- amorphous InGaZnO4, O atom (bonded to 1 In and 3 Zn; 2.77 Å from the defect) at interstitial H (charge -1; as H on metal; nearest metals In at 1.9 Å, Zn at 2.1 Å, Ga at 2.1 Å, Zn at 2.3 Å and In at 3.1 Å): HSE06 on r²SCAN geometries (remark: such values missed their lab check; a learned potential made the glass; usually not the lowest form at this charge) quadrupole coupling C_Q of ¹⁷O 3.34 MHz